DFT results

At the WC level, ZnPd3 [No. 221] shows a V/N of 14.3 Å³/atom.